Q: What does r2SCAN meta-GGA give for ScHf3Pt12 (space group P4/mmm)?
A: The Drude plasma energy ħΩ_p is 2.97 eV, the root mean square (RMS) electron velocity on the Fermi surface is 4.49 ×10⁵ m/s, the resistivity–mean free path product (ρλ) is 30.2 ×10⁻¹⁶ Ω m², the smallest intraband plasma frequency is 2.82 eV, the largest principal plasma frequency is 3.04 eV and the figure of merit ρλ along the optimal transport axis is 29.7 ×10⁻¹⁶ Ω m².

Task: estimate the r2SCAN meta-GGA result for Mg6PdZn5 (space group P2/m).
Answer: elastic tensor component C44 59.6 GPa, elastic tensor component C55 11.6 GPa, elastic tensor component C66 57.4 GPa, elastic tensor component C15 5.5 GPa, elastic tensor component C25 -3.6 GPa and elastic tensor component C35 -4.6 GPa

Task: estimate the r2SCAN+rVV10 result for orthorhombic SeSnTe (space group Pnma, #62).
Answer: interband imaginary permittivity ε″ at 0.5 eV 26, interband imaginary permittivity ε″ at 0.75 eV 15, interband imaginary permittivity ε″ at 1 eV 22, interband imaginary permittivity ε″ at 1.25 eV 28, interband imaginary permittivity ε″ at 1.5 eV 21 and interband imaginary permittivity ε″ at 2 eV 14

Task: estimate the r2SCAN meta-GGA result for orthorhombic CoFe3Ti4 (space group Pmmm, #47).
Answer: magnetic moment per atom 0.1 μB/atom

Task: estimate the r2SCAN+rVV10 result for tetragonal BaNiSr3 (space group I4mm, #107).
Answer: bulk resistivity times mean free path along the axis where the product is largest 62.0 ×10⁻¹⁶ Ω m²

Q: What does r2SCAN+rVV10 give for NaCl-type neptunium monotelluride?
A: The interband imaginary permittivity ε″ at 0.5 eV is 21, the interband imaginary permittivity ε″ at 0.75 eV is 16, the interband imaginary permittivity ε″ at 1 eV is 26, the interband imaginary permittivity ε″ at 1.25 eV is 23, the interband imaginary permittivity ε″ at 1.5 eV is 16 and the interband imaginary permittivity ε″ at 2 eV is 8.0.

Task: estimate the r2SCAN meta-GGA result for hexagonal CoRu2Sc3Sn3 (space group P-62m, #189).
Answer: occupation n_3d per Sc atom 1.8, centre of gravity of the occupied Sc 3d states with respect to the Fermi energy -1.94 eV, occupation n_3d per Co atom 8.0, centre of gravity of the occupied Co 3d states with respect to the Fermi energy -1.77 eV, occupation n_4d per Ru atom 7.6 and centre of gravity of the occupied Ru 4d states with respect to the Fermi energy -1.82 eV

Task: estimate the r2SCAN+U+rVV10 result for monoclinic Cl2FV (space group C2/m, #12).
Answer: calculated band gap 1.5 eV

Q: What does r2SCAN meta-GGA give for Sr2MgRh3As4 (space group P-4m2)?
A: The hyperbolic bandwidth is 0.00 eV and the mean imaginary dielectric constant ε₂ due to interband transitions at wavelengths of 800 to 2500 nm is 29.

Task: estimate the r2SCAN meta-GGA result for hexagonal Cu3Mn2Sb4 (space group P6_3/mmc, #194).
Answer: DOS(EF) (with SOC) 0.27 per eV per atom

Task: estimate the r2SCAN meta-GGA result for monoclinic Nb2Ti2Zr (space group P2/c, #13).
Answer: atomic volume 19 Å^3/atom

Q: What does GW (G0W0@r2SCAN) give for tetragonal BaMn2P2 (space group I4/mmm, #139)?
A: The calculated band gap is 0.6 eV.